Calculated properties

Task: estimate the ωB97M-V//r²SCAN+rVV10 result for NH₃ adsorbed on Si-CH₃-terminated a-SiO₂ (4.1 Si-CH₃ nm⁻²) (molecular adsorption, coverage 0.69 nm⁻²) (remark: not checked against measurements; one small patch, and a learned potential made the glass).
Answer: adsorbate binding energy Eb (more negative = stronger binding) -0.38 eV

Task: estimate the HSE06-D3//r²SCAN+rVV10 result for RuCp2 adsorbed on bare monoclinic ZrO2(-111) (molecular adsorption, coverage 0.75 nm⁻²) (remark: not checked against measurements).
Answer: adsorbate binding energy Eb (more negative = stronger binding) -1.04 eV

Task: estimate the optB88-vdW//rev-vdW-DF2 result for BH₂OH* on Mo(111) (remark: the same calculation in rev-vdW-DF2 missed its lab check).
Answer: adsorption energy ΔE_ads (exothermic negative) -1.76 eV and formation energy relative to BH₃(g), H₂O(g) and H₂(g) -3.21 eV

Task: estimate the RPBE-D3//r²SCAN+rVV10 result for N₂O adsorbed on the hydroxylated monoclinic HfO₂ (1̄11) surface (2.3 terminal OH/nm² and 2.3 bridging OH/nm²) (molecular adsorption, coverage 0.76 nm⁻²) (remark: not checked against measurements).
Answer: adsorbate binding energy Eb (more negative = stronger binding) -0.35 eV

Task: estimate the ωB97M-V//r²SCAN+rVV10 result for SiH4 adsorbed on bare Ge(100), with buckled dimers (p(2×2)) (coverage 0.78 per nm², intact) (remark: the same calculation in r2SCAN+rVV10 missed its lab check).
Answer: adsorbate binding energy Eb (more negative = stronger binding) -0.45 eV

Task: estimate the rev-vdW-DF2 result for butanal adsorbed on TiN(111), with a full layer of NH in the places of the next N (molecular adsorption, coverage 1.08 nm⁻²) (remark: not checked against measurements; an idealized termination).
Answer: adsorbate binding energy Eb (more negative = stronger binding) -0.44 eV

Q: What does rev-vdW-DF2//r²SCAN+rVV10 give for acetic acid adsorbed on chlorinated rutile TiO2(110), with 2.6 terminal Cl and 2.6 bridging Cl per nm² (coverage 0.87 per nm², intact) (remark: not checked against measurements; depends on the slab's thickness)?
A: The adsorbate binding energy Eb (more negative = stronger binding) is -1.45 eV.

Task: estimate the RPBE-D3//r²SCAN+rVV10 result for SiH2(NEt2)2 adsorbed on amorphous Al2O3 with 7.2 OH per nm² (molecular adsorption, coverage 0.45 nm⁻²) (remark: not checked against measurements; one small patch, and a learned potential made the glass; the surface is metastable, as it has a lower form).
Answer: adsorbate binding energy Eb (more negative = stronger binding) -1.29 eV

Task: estimate the rev-vdW-DF2 result for BH₃* on Ru(101̄1) (remark: this method missed its lab check).
Answer: adsorption energy ΔE_ads (exothermic negative) -3.01 eV

Q: What does r²SCAN+rVV10 give for CF₃/Cu(111), clean surface (molecular adsorption, coverage 1.14 nm⁻²) (remark: this method missed its lab check)?
A: The adsorbate binding energy Eb (more negative = stronger binding) is -1.66 eV.

Q: What does ωB97M-V//r²SCAN+rVV10 give for AlCl₃/monolayer MoSe₂, freestanding (molecular adsorption, coverage 0.66 nm⁻²) (remark: not checked against measurements; counts from the monomer, though the vapour can be largely dimers)?
A: The adsorbate binding energy Eb (more negative = stronger binding) is -0.84 eV.

Task: estimate the rev-vdW-DF2 result for atomic F adsorbed on bare CoSi2(111), ending in a Si-Co-Si trilayer (adsorbate loading of 0.91 per nm²) (remark: not checked against measurements).
Answer: adsorbate binding energy Eb (more negative = stronger binding) -5.03 eV and binding energy relative to ½ F₂ (negative = more stable than ½ F₂) -3.85 eV

Q: What does optB88-vdW//rev-vdW-DF2 give for I adsorbed on the Al/Ni-terminated (110) surface of NiAl with 10.7 preadsorbed O atoms per nm² (surface cell area 0.94 nm²) (remark: the same calculation in rev-vdW-DF2 missed its lab check on clean surfaces; the surface itself rearranges)?
A: The adsorption energy ΔE_ads (exothermic negative) is -2.31 eV and the adsorption energy difference from the bare surface (positive if weaker) is 0.36 eV.

Q: What does rev-vdW-DF2//r²SCAN+rVV10 give for CH₄ adsorbed on the clean In₀.₅Ga₀.₅As(110) surface (molecular adsorption, coverage 0.69 nm⁻²) (remark: the same calculation in r2SCAN+rVV10 missed its lab check; the alloy is an ordered stand-in)?
A: The adsorbate binding energy Eb (more negative = stronger binding) is -0.15 eV.

Task: estimate the optB88-vdW//rev-vdW-DF2 result for Ni(tmeda)Cl2 adsorbed on Ni/Si-terminated NiSi(111) (tmeda: tetramethylethylenediamine) (remark: the same calculation in rev-vdW-DF2 missed its lab check).
Answer: adsorption energy ΔE_ads (exothermic negative) -2.35 eV and formation energy with Ni(s), CH₄(g), NH₃(g), HCl(g) and H₂(g) as reference species 2.52 eV

Q: What does rev-vdW-DF2 give for adsorbed CH₃ on Al-terminated θ-CuAl₂(001) (remark: this method missed its lab check)?
A: The adsorption energy ΔE_ads (exothermic negative) is -2.27 eV and the E_f (vs. CH₄(g), H₂(g)) is 0.19 eV.